Computed values

crystal & case & theory & remark & isotropic ¹³⁹La hyperfine coupling a [MHz] & axial ¹³⁹La hyperfine coupling b (A∥ = a + 2b) [MHz] \\
\hline
A-type La$_2$O$_3$ & complex formed by F on the O site and an O-site vacancy, charge -1, spin 1, on the O site with 6 La at a mean 2.73 Å and the O site with 4 La at a mean 2.39 Å, about Cs symmetry, nucleus: La with 6 O at 2.31 to 2.75 Å and 1 F at 2.93 Å, 3.71 Å from the atom with the most spin & hybrid DFT (HSE06) & hardly checked against measurements for such a metal; the orbital term is left out, and may be large; the isotropic part lacks core polarization & 95.6 & 10.3 \\